DFT results

Ge4 Si4 Ti3 V1 [C2], $\mathrm{H_{i}}$[0], 36-atom cell
functional: hybrid DFT (HSE06)
density of states within about 0.4 eV of the Fermi level: 0.241 states/eV per atom

TiW2Al5 [P4/mmm], neutral Ti vacancy, 32-atom cell
functional: DFT (PBEsol)
density of states within about 0.4 eV of the Fermi level: 0.545 states/eV per atom

CsCl-type USb
functional: DFT (r2SCAN)
density of states within about 0.4 eV of the Fermi level: 1.089 states/eV per atom
spin polarisation near the Fermi level: 77.79 %
largest spin moment on one atom: 2.717 μB
experiment: USb (NaCl type, Fm-3m): ordered moment = 2.8 μB (for U)

Mo1 S1 Se3 Ta1 [P3m1], $\mathrm{As_{S}}$ (next to 3 Mo), 1 in 6
functional: rVV10
density of states within about 0.4 eV of the Fermi level: 0.493 states/eV per atom

TiSn2 [Fddd], neutral Ti vacancy, 36-atom cell
functional: DFT (r2SCAN)
density of states within about 0.4 eV of the Fermi level: 0.670 states/eV per atom

C2 Hf3 N2 Zr1 [R3m], $\mathrm{V_{Hf}}$[0] (site 3 of 3), 32-atom cell
functional: r²SCAN+SOC
density of states within about 0.4 eV of the Fermi level: 0.163 states/eV per atom

Al1 Ir1 Mo4 Nb2 [Pm], $\mathrm{C_{i}}$[0], 32-atom cell
functional: DFT (r2SCAN)
density of states within about 0.4 eV of the Fermi level: 0.810 states/eV per atom

Ir1 Ta4 W3 [Pmmm], $\mathrm{Nb_{Ta}}$ (next to 2 Ir and 6 W), 1 in 16
functional: optB86b-vdW
density of states within about 0.4 eV of the Fermi level: 0.533 states/eV per atom

Mo1 Ni1 Ru2 [P4/mmm], $\mathrm{Mo_{Ni}}$[0], 32-atom cell
functional: DFT (r2SCAN)
density of states within about 0.4 eV of the Fermi level: 0.767 states/eV per atom

Al6 Ni1 [R$\bar{3}$], $\mathrm{Ni_{Al}}$[0], 63-atom cell
functional: DFT (r2SCAN)
density of states within about 0.4 eV of the Fermi level: 0.366 states/eV per atom

Ba2Zn4AlSn3 [P-4m2], neutral Sn vacancy (4-fold site), 30-atom cell
functional: hybrid DFT (HSE06)
density of states within about 0.4 eV of the Fermi level: 0.276 states/eV per atom

MoCr4Ir [F-43m], neutral Ir-on-Cr antisite, 24-atom cell
functional: DFT (r2SCAN)
density of states within about 0.4 eV of the Fermi level: 0.853 states/eV per atom

L12 FePd3 [Pm-3m], Ag substituting for Fe, 1 in 8
functional: DFT (r2SCAN)
density of states within about 0.4 eV of the Fermi level: 0.695 states/eV per atom
spin polarisation near the Fermi level: -37.51 %
largest spin moment on one atom: 3.567 μB

SnSb3 [Pmm2]
functional: HSEsol
remark: doubtful: the cell may not be fully relaxed
density of states within about 0.4 eV of the Fermi level: 0.418 states/eV per atom

P1 Sb2 Y3 [C2/m]
functional: BEEF-vdW
density of states within about 0.4 eV of the Fermi level: 0.179 states/eV per atom

Ca1 Pt2 Y1 [Fm$\bar{3}$m], $\mathrm{Ir_{Pt}}$, 1 in 16
functional: DFT (r2SCAN)
density of states within about 0.4 eV of the Fermi level: 0.395 states/eV per atom

Mo5Ag2 [I4/mmm], Zn substituting for Ag, 25% Zn
functional: hybrid DFT (HSE06)
density of states within about 0.4 eV of the Fermi level: 0.612 states/eV per atom

Y2Cu2Te [P-6m2], Mn substituting for Cu (site 2 of 2), 5.56% Mn
functional: DFT (r2SCAN)
density of states within about 0.4 eV of the Fermi level: 0.591 states/eV per atom
spin polarisation near the Fermi level: -9.35 %
largest spin moment on one atom: 3.560 μB

C5 Ti2 W1 Zr2 [R$\bar{3}$m], $\mathrm{B_{C}}$ (next to 6 Ti), 1 in 20
functional: DFT (r2SCAN)
density of states within about 0.4 eV of the Fermi level: 0.234 states/eV per atom

As2 Fe1 Hf4 Zr2 [Amm2]
functional: vdW-DF-cx
density of states within about 0.4 eV of the Fermi level: 0.810 states/eV per atom

Sn7SiGe8 [Cm], neutral Ge vacancy (site 8 of 8), 48-atom cell
functional: DFT (PBEsol)
remark: doubtful: a label or description may not fit the structure that was computed
density of states within about 0.4 eV of the Fermi level: 0.176 states/eV per atom

Ag1 Al9 Cu1 Pt1 [P4mm]
functional: HSE03
density of states within about 0.4 eV of the Fermi level: 0.268 states/eV per atom

Co2 In4 Sc3 [P$\bar{6}$]
functional: hybrid DFT (HSE06)
density of states within about 0.4 eV of the Fermi level: 0.291 states/eV per atom
spin polarisation near the Fermi level: 4.92 %
largest spin moment on one atom: 1.345 μB

O9 Sc1 Sr3 Ta2 [P$\bar{3}$m1], $\mathrm{Ba_{Sr}}$ (site 2 of 2), 1 in 6
functional: DFT (PBEsol)
density of states within about 0.4 eV of the Fermi level: 0.183 states/eV per atom